DFT results

HSE06 hybrid DFT predicts that Ca3NbN3 [Cmcm] has a calculated maximum gap around the Fermi energy of 1.224 eV and a calculated occupied-unoccupied gap of 1.224 eV. HISS predicts that La substituting for Y in Y3In3ZrTe8 [R-3m] (1 in 6) has a calculated maximum gap around the Fermi energy of 0.250 eV and a calculated occupied-unoccupied gap of 0.250 eV. DD-RSH-CAM predicts that a Rh dopant on a Ge site in rutile GeO2 (site fraction 1/8) (remark: doubtful) has a calculated maximum gap around the Fermi energy of 3.736 eV. As measured, undoped GeO2 (rutile, P42/mnm) has a band gap of 4.68 eV. HSE06 hybrid DFT predicts that a Nb dopant on a Ta site in BaTa2As2O11 [R-3m] (dopant: Nb, 12.5%) has a calculated maximum gap around the Fermi energy of 4.297 eV and a calculated occupied-unoccupied gap of 4.297 eV. sX-LDA gives a Ca dopant on a Ta site (site 2 of 2) in SrTa4O11 [P6_322] (site fraction 1/8) a calculated maximum gap around the Fermi energy of 1.196 eV, a calculated occupied-unoccupied gap of 0.245 eV, a net magnetic moment of the simulation cell (spin only) of 3 μB and a maximum local spin moment of 0.563 μB. r2SCAN meta-GGA predicts that Li substituting for Sc in wolframite-type ScTaO4 [P2/c] (1 in 4) has a calculated maximum gap around the Fermi energy of 3.416 eV and a calculated occupied-unoccupied gap of 0.647 eV. HSE06 hybrid DFT predicts that Sc2In3GaN6 [Pm] has a calculated maximum gap around the Fermi energy of 1.457 eV and a calculated occupied-unoccupied gap of 1.457 eV. HSE06 hybrid DFT gives Si5GeSn4 [C2] a calculated maximum gap around the Fermi energy of 0.530 eV and a calculated occupied-unoccupied gap of 0.530 eV. r2SCAN meta-GGA gives a Nb dopant on a Ti site (8-fold site) in Cs4Ti3S14 [C2/c] (site fraction 1/6) a calculated maximum gap around the Fermi energy of 1.098 eV and a calculated occupied-unoccupied gap of 0.466 eV. HSE06 hybrid DFT predicts that a neutral S vacancy in Cd2OS [Pnma] (supercell of 32 atoms) has a calculated maximum gap around the Fermi energy of 0.796 eV and a calculated occupied-unoccupied gap of 0.796 eV. HSE06 hybrid DFT gives a sheet of Ag2WSe4 a calculated maximum gap around the Fermi energy of 1.944 eV and a calculated occupied-unoccupied gap of 1.944 eV. HSE06 hybrid DFT predicts that a F dopant on an O site (6-fold site) in Cs2CaCd2O4 [C2/m] (site fraction 1/12) has a calculated maximum gap around the Fermi energy of 2.242 eV and a calculated occupied-unoccupied gap of 0.000 eV.